An O atom (neighbours Ga at 1.89 Å (which has 5 O), In at 2.16 Å (5 O), In at 2.26 Å (5 O), In at 2.26 Å (6 O)) in amorphous InGaZnO4 of low density (5.24 g/cm³) (defect-free, quenched sample 6, 1 eV broadening, energy scale calibrated to ZnO's measured peak) was studied in LAK with a full core hole on r2SCAN geometries (remark: such values missed their lab check; a learned potential made the glass), where its O K-edge absorption threshold (taken at a cross-section of 0.25 Mb) equals 532.07 eV, its centroid energy of the O K-edge absorption spectrum between 528 and 548 eV equals 538.33 eV, its O K-edge XAS peak position (1st of 2 peaks) equals 534.6 eV and its photon energy of O K-edge absorption peak 2 of 2 equals 537.1 eV.
The band of the bend of OH bonded to two Hf (the 4th highest in wavenumber of 4 such; one mode per cell) at the reacting site after the step O-H* + SiH3(NSi2H6) → O-SiH3* + disilazane on hydroxylated m-HfO2(-111) (2.3 terminal OH and 2.3 μ-OH per nm²) (cell area 1.3 nm²) was studied in rev-vdW-DF2 (remark: not checked against measurements; the product may have lower forms), where its per-cell infrared absorption intensity for light polarized normal to the surface equals 14 km/mol.
Within GGA-PBEsol, a (001)-stacked superlattice of perovskite-structured BaTiO3 and BaSnO3 (1 and 1 cation planes in turn, stress-free, space group Amm2, pseudocubic axes a ≤ b, single domain at 0 K and fixed strain) (remark: the same calculation in r2SCAN+rVV10 missed its lab check) is found to have a finite-field dielectric constant along the stacking direction between ±1 MV/cm of 29.0, a P(1 MV/cm) − P(0) normal to the layers of 2.48 μC/cm2 and a volumetric energy density on charging to 1 MV cm⁻¹ perpendicular to the layer planes of 1.23 J/cm³.
Within G0W0@ωB97X-D3(BJ)//ωB97X-D3(BJ), gaseous WF6(NHMe2) (name: (dimethylamine)hexafluorotungsten) (remark: not checked against measurements) is found to have a BE of occupied level 7 (levels counted from the highest, degeneracies grouped) of 14.5 eV, a BE of occupied level 8 (levels counted from the highest, degeneracies grouped) of 14.9 eV, a BE of occupied level 9 (levels counted from the highest, degeneracies grouped) of 15.2 eV, a BE of occupied level 10 (levels counted from the highest, degeneracies grouped) of 15.2 eV, a BE of occupied level 11 (levels counted from the highest, degeneracies grouped) of 15.6 eV and a BE of occupied level 12 (levels counted from the highest, degeneracies grouped) of 15.8 eV.